compound, case, functional, remark, transition-state energy relative to the adsorbed reactant [eV]
dissociation of adsorbed BHOC(CH3)(CHC(CH3)(O)) into acac* and BH* on Ru(10-15), acac: acetylacetonate, optB88-vdW//rev-vdW-DF2, the same calculation in rev-vdW-DF2 missed its lab check, 0.65
"Br-transfer step from adsorbed BBr2 to the Mo(321) surface, BBr2* → BBr* + Br*", -, optB88-vdW//rev-vdW-DF2, the same calculation in rev-vdW-DF2 missed its lab check, 0.04